Computed values

1. cubic NaClO$_3$ (space group P2$_1$3, #198): HSEsol heat of formation -0.71 eV atom⁻¹; vs expt.: formation enthalpy = -365.8 kJ/mol, or -0.7583 eV/atom (298 K)
2. cubic Bi$_4$Si$_3$O$_{12}$ (space group I$\bar{4}$3d, #220): vdW-DF3-opt2 heat of formation -2.15 eV atom⁻¹